DFT results

r²SCAN on HSE06 geometries gives a nearest-neighbor Sr_Hf–N_O pair in hafnium(IV) oxide (Pca21, no. 29) (charge 0, spin 1/2, on the O site with 3 Hf at a mean 2.10 Å, about C1 symmetry, nucleus: O with 1 N at 1.38 Å and 4 Hf at 2.25 to 2.66 Å, 1.38 Å from the atom with the most spin) (remark: the electron may be partly the host's own) a ¹⁷O quadrupolar coupling constant CQ of -11.8 MHz and a site spin magnetisation (Voronoi-cell integration) of 0.144 electrons.
RPBE predicts that substitutional Mo on Rh sites at the RhAl(110)/O-terminated α-quartz SiO2(0001) coincidence interface (1 solute per 1.25 nm², 10:6 surface unit cell match, twist angle 0°, SiO2 strain 0.9% and -1.1%) (remark: not checked against measurements; an idealized interface, with no sites tried inside the SiO2; the partner has distorted) has a solute segregation energy to the energetically preferred site from a substitutional site in bulk RhAl (negative if bound) of -1.62 eV.